Calculations on Ir2MnZr3 (P4/mmm) with DFT-r2SCAN yield a density of states at the Fermi energy of 0.60 per eV per atom.

With DFT-r2SCAN, we obtain for AlFe2Ca (Pmma) a density of states at the Fermi energy of 0.59 per eV per atom.